Simulation summary

## wurtzite AlN in P63mc, Ti on Al's site next to interstitial H, net spin 0 μB at charge 0 and 1 μB at charge -1
DD-r2SCAN + one-dimensional multiphonon theory with HSE06 coupling results
remark: such values missed their lab check badly, and real capture can be far faster
electron capture cross-section σ_n at 300 K via direct multiphonon emission, defect charge q = 0 before capture: 3.6e-20 cm²

## wurtzite GaN in P63mc, Ca on Ga's site next to S on N's site, net spin 1 μB at charge +1 and 0 μB at charge 0
r2SCAN + one-dimensional multiphonon theory with HSE06 coupling results
remark: one charge would lose its carrier to a band; such values missed their lab check badly, and real capture can be far faster
hole trapping cross-section at 300 K, direct multiphonon mechanism, trap charge 0 before capture: 3.3e-16 cm²

## beta-Ga2O3 in C2/m, Pd on Ga's site, on the Ga site with 6 O neighbours at a mean 2.00 Å, net spin 1 μB at charge 0 and 2 μB at charge -1
HISS + one-dimensional multiphonon theory with HSE06 coupling results
remark: the host also self-traps holes; from an extrapolated curve; other routes probably dominate; such values missed their lab check badly, and real capture can be far faster
hole trapping cross-section at 300 K, direct multiphonon mechanism, trap charge -1 before capture: 6e-23 cm²

## zinc blende aluminium arsenide in F-43m, vacant As site (Va_As), total spin moment of 1 μB in the 0 charge state and 0 μB in the -1 charge state
HSE06 + one-dimensional multiphonon theory results
remark: one charge is never the lowest (negative U); from an extrapolated curve; other routes probably dominate; such values missed their lab check badly, and real capture can be far faster
hole trapping cross-section at 300 K, direct multiphonon mechanism, trap charge -1 before capture: 1.5e-20 cm²
hole trapping cross-section at 150 K, direct multiphonon mechanism, trap charge -1 before capture: 5.6e-22 cm²
hole trapping cross-section at 450 K, direct multiphonon mechanism, trap charge -1 before capture: 2e-19 cm²
direct multiphonon rate coefficient for hole capture at T = 300 K into the defect with initial charge q = -1: 1.8e-13 cm³/s
activation energy of the hole capture cross section near 300 K for charge state -1: 0.16 eV

## 4H-SiC in P63mc, Si on C's site next to interstitial F, on the quasi-cubic site of C, net spin 1 μB at charge +2 and 0 μB at charge +1, in a metastable form at charge +1
HISS + one-dimensional multiphonon theory with HSE06 coupling results
remark: one charge is never the lowest (negative U); from an extrapolated curve; other routes probably dominate; such values missed their lab check badly, and real capture can be far faster
electron capture cross-section σ_n at 300 K via direct multiphonon emission, defect charge q = +2 before capture: 1.4e-24 cm²

## m-hafnium dioxide, vacant O site neighboring Y at the Hf position (Va_O–Y_Hf), O site, CN = 3 (Hf), d_avg = 2.08 Å, M = 0 μB (q = +1), 1 μB (q = 0), metastable at q = 0
HSE06 + one-dimensional multiphonon theory results
remark: from an extrapolated curve; near or past the s-wave limit, so it only shows fast capture; such values missed their lab check badly, and real capture can be far faster
electron capture cross-section σ_n at 300 K via direct multiphonon emission, defect charge q = +1 before capture: 2e-14 cm²
electron capture cross-section σ_n at 150 K via direct multiphonon emission, defect charge q = +1 before capture: 2.7e-14 cm²
electron capture cross-section σ_n at 450 K via direct multiphonon emission, defect charge q = +1 before capture: 1.8e-14 cm²
direct multiphonon rate coefficient for electron capture at T = 300 K into the defect with initial charge q = +1: 1.9e-07 cm³/s
E_a of the electron capture cross section around 300 K, defect initially in charge state +1: -0.01 eV

## indium gallium zinc oxide in P2/m, Zn antisite on the Ga site neighboring Mg at the Zn position (Zn_Ga–Mg_Zn), ordered cation arrangement, net magnetization 1 μB (q = 0), 0 μB (q = -1)
HISS + one-dimensional multiphonon theory with HSE06 coupling results
remark: from an extrapolated curve; near or past the s-wave limit, so it only shows fast capture; such values missed their lab check badly, and real capture can be far faster
hole trapping cross-section at 300 K, direct multiphonon mechanism, trap charge -1 before capture: 3.4e-13 cm²

## c-indium sesquioxide, interstitial N (N_i), total spin moment of 2 μB in the +1 charge state and 1 μB in the 0 charge state
HSE06 + one-dimensional multiphonon theory results
remark: other routes probably dominate; such values missed their lab check badly, and real capture can be far faster
electron capture cross-section σ_n at 300 K via direct multiphonon emission, defect charge q = +1 before capture: 6.2e-19 cm²
electron capture cross-section σ_n at 150 K via direct multiphonon emission, defect charge q = +1 before capture: 9e-20 cm²
electron capture cross-section σ_n at 450 K via direct multiphonon emission, defect charge q = +1 before capture: 1.5e-18 cm²
direct multiphonon rate coefficient for electron capture at T = 300 K into the defect with initial charge q = +1: 1.6e-11 cm³/s
E_a of the electron capture cross section around 300 K, defect initially in charge state +1: 0.07 eV

## rutile tin(IV) oxide, Pd at the Sn position (Pd_Sn), total spin moment of 1 μB in the +1 charge state and 0 μB in the 0 charge state
HSE06 + one-dimensional multiphonon theory results
remark: other routes probably dominate; depends on where the coupling is taken; such values missed their lab check badly, and real capture can be far faster
electron capture cross-section σ_n at 300 K via direct multiphonon emission, defect charge q = +1 before capture: 5.4e-23 cm²
electron capture cross-section σ_n at 150 K via direct multiphonon emission, defect charge q = +1 before capture: 4.2e-24 cm²
electron capture cross-section σ_n at 450 K via direct multiphonon emission, defect charge q = +1 before capture: 6.3e-22 cm²
direct multiphonon rate coefficient for electron capture at T = 300 K into the defect with initial charge q = +1: 1.3e-15 cm³/s
E_a of the electron capture cross section around 300 K, defect initially in charge state +1: 0.14 eV
hole trapping cross-section at 300 K, direct multiphonon mechanism, trap charge 0 before capture: 1e-18 cm²

## hafnium(IV) silicate in I41/amd, Cu at the Hf position (Cu_Hf), total spin moment of 4 μB in the +1 charge state and 3 μB in the 0 charge state
r2SCAN + one-dimensional multiphonon theory with HSE06 coupling results
remark: the same atoms are lower as another defect; the spin is unsure; one charge would lose its carrier to a band; such values missed their lab check badly, and real capture can be far faster
hole trapping cross-section at 300 K, direct multiphonon mechanism, trap charge 0 before capture: 4e-18 cm²

## anatase titanium(IV) oxide, Bi at the Ti position (Bi_Ti), total spin moment of 1 μB in the 0 charge state and 0 μB in the -1 charge state
HISS + one-dimensional multiphonon theory with HSE06 coupling results
remark: one charge is never the lowest (negative U); the host also self-traps holes; other routes probably dominate; such values missed their lab check badly, and real capture can be far faster
hole trapping cross-section at 300 K, direct multiphonon mechanism, trap charge -1 before capture: 1.4e-24 cm²

## cubic gallium monoarsenide, interstitial H neighboring an As antisite on the Ga site (H_i–As_Ga), M_tot = 0 μ_B at q = +1, M_tot = 1 μ_B at q = 0, metastable state at q = +1
HISS + one-dimensional multiphonon theory with HSE06 coupling results
remark: one charge is never the lowest (negative U); from an extrapolated curve; other routes probably dominate; such values missed their lab check badly, and real capture can be far faster
electron capture cross-section σ_n at 300 K via direct multiphonon emission, defect charge q = +1 before capture: 2.1e-23 cm²

## β-trisilicon tetranitride in P63/m, Tc at the Si position (Tc_Si), total spin moment of 2 μB in the +1 charge state and 1 μB in the 0 charge state
HSE06 + one-dimensional multiphonon theory results
remark: such values missed their lab check badly, and real capture can be far faster
hole trapping cross-section at 300 K, direct multiphonon mechanism, trap charge 0 before capture: 3.2e-19 cm²
hole trapping cross-section at 150 K, direct multiphonon mechanism, trap charge 0 before capture: 2.8e-19 cm²
hole trapping cross-section at 450 K, direct multiphonon mechanism, trap charge 0 before capture: 5.3e-19 cm²
direct multiphonon rate coefficient for hole capture at T = 300 K into the defect with initial charge q = 0: 3.8e-12 cm³/s
activation energy of the hole capture cross section near 300 K for charge state 0: 0.02 eV

## tetragonal strontium titanium oxide in I4/mcm, Rh at the Ti position (Rh_Ti), total spin moment of 3 μB in the +2 charge state and 2 μB in the +1 charge state
r2SCAN + one-dimensional multiphonon theory with HSE06 coupling results
remark: the carrier changes its orbital on the way; depends on the cell's size; may include a distortion of the host itself; from an extrapolated curve; other routes probably dominate; such values missed their lab check badly, and real capture can be far faster
electron capture cross-section σ_n at 300 K via direct multiphonon emission, defect charge q = +2 before capture: 5.2e-21 cm²